According to RPBE//rev-vdW-DF2, the Ru(0001) surface step H₂O(a) → OH(a) + H(a) (1.9 MeCp/nm² preadsorbed) (1.59 nm² cell) (remark: the clean surface's cell may differ in width) has an ETS(covered) − ETS(clean), both relative to the gas phase of -0.01 eV.

According to optB88-vdW//rev-vdW-DF2, the reaction N2H4* → NH2NH* + H* on Rh(211) precovered with 1.7 (EtCp) per nm² (1.78 nm² cell) (remark: the same calculation in rev-vdW-DF2 missed its lab check on clean surfaces' barriers; the clean surface's cell may differ in width) has an ETS(covered) − ETS(clean), both relative to the gas phase of 0.25 eV.

According to RPBE//rev-vdW-DF2, the reaction NH* + O* → OH* + N* on Si-terminated CoSi2(111) precovered with 9.9 N per nm² (1.12 nm² cell) (remark: the surface itself rearranges; the program warned about an electronic state; the layer rearranges into a higher form than its reference, and a lower one may exist; may include a further rebuilding of the surface) has an ETS(covered) − ETS(clean), both relative to the gas phase of -1.96 eV.

According to RPBE//rev-vdW-DF2, the reaction SiH3CH3* → CH3* + SiH3* on Si-terminated tetragonal WSi2(112) precovered with 18.5 W per nm² (1.24 nm² cell) (remark: the layer is metastable; only an estimate, as no saddle converged; it binds differently on the clean surface; further bonds break past the saddle) has an ETS(covered) − ETS(clean), both relative to the gas phase of -3.71 eV.